Computed values

α-cristobalite SiO$_2$(101) surface with 2.4 OSi(CH3)3 and 2.4 OH groups per nm², F atom (in a molecule with no bond to the surface; bonded to C; one of 3 alike) of intact adsorbed CF3COOH, surface coverage 0.61 nm⁻²
functional: PBEsol ΔSCF on r2SCAN+rVV10 geometries
remark: not checked against measurements; one of several forms of this termination; at best metastable, as a reacted form is lower
F 1s core-level shift (CLS) from the line of F bound to C in gas-phase CF$_3$COOH: -1.16 eV

diamond-cubic Ge, P$_\text{Ge}$-P$_\text{Ge}$, total spin moment of 1 μB in the +1 charge state and 0 μB in the 0 charge state
functional: DD-r2SCAN
remark: the pair isn't bound at some charges; from an extrapolated curve; such barriers missed their lab check, and real ones can be far lower
classical thermal barrier for electron capture from the 1D configuration-coordinate model, starting charge state +1: 0.10 eV

β-Si3N4 (space group P63/m), Hg on Si's site, charge -3, spin 1/2, about Cs symmetry, nucleus: N with 2 Si at 1.65 Å and 1 Hg at 2.21 Å, 2.21 Å from the atom with the most spin
functional: r2SCAN on HSE06 geometries
remark: this charge is never the stable one; in a test radical the isotropic part was over 25% off the all-electron value
isotropic hyperfine parameter A$_{iso}$ of ¹⁴N: 23.5 MHz
dipolar hyperfine coupling T of ¹⁴N (A∥ = A$_{iso}$ + 2T): 8.38 MHz

initially bare a-Al$_2$O$_3$ after replacement of 2.7 O/nm² with Br (2 Br per O replaced), removal of one surface atom as AlBr3(g), 1.11 nm² supercell
functional: HSE06//r2SCAN+rVV10
remark: not checked against measurements; a rebuilt layer, which a real surface needn't reach; an upper bound; one patch of a glass that a learned potential made
ΔE$_{removal}$ at the most favorable site found, with any ligands drawn from the surface: 3.50 eV